First-principles data

## dried non-crystalline SiO$_{2}$ with strained, surface-exposed Si and free OH at an areal density of 1.4 nm⁻², surface Si atom (bonded to 3 O, and to N of the adsorbate; 1.4 Å below the adsorbate-free surface's top heavy atom) beside reacted ZrCp(NMe2)3 (split into C9H17N2Zr (on O) and C2H6N (on Si)), coverage 0.69 per nm²
r2SCAN ΔSCF on r2SCAN+rVV10 geometries results
remark: its lab check passed, but had no case like this; one small patch, and a learned potential made the glass; the surface is metastable, as it has a lower form; other products may be lower
Si 2p3/2 binding energy (referenced to the vacuum level of the adsorbate-free surface, calibrated to one measured line): 108.13 eV
ΔBE(Si 2p3/2) vs. the substrate peak: -0.68 eV
initial-state contribution to the Si 2p3/2 core-level shift relative to the substrate peak: -0.51 eV
Si 2p3/2 core-level shift from the substrate line (final-state part only): -0.17 eV

## amorphous InGaZnO4 with 6.9 OH per nm², surface Ga atom (bonded to 4 O, and to N of the adsorbate; 0.8 Å below the adsorbate-free surface's top heavy atom) beside reacted Sn(NMe2)4 (turned into C8H25N4Sn (with H from the slab, on Ga and O)), coverage 0.86 per nm²
r2SCAN ΔSCF on r2SCAN+rVV10 geometries results
remark: its lab check passed, but had no case like this; one small patch, and a learned potential made the glass; the surface is metastable, as it has a lower form; its calibration, in a metal, may not carry over; other products may be lower
Ga 2p3/2 binding energy (referenced to the vacuum level of the adsorbate-free surface, calibrated to one measured line): 1122.06 eV